Computed values

Task: estimate the DFT-LDA result for a nanosheet of AuSbS2 [P4mm, #99] (2-layer-thick film) (remark: doubtful).
Answer: workfunction 5.23 eV

Task: estimate the vdW-DF-cx result for a nanosheet of NbSSe [R3m, #160] (1-layer) (remark: doubtful).
Answer: workfunction 5.94 eV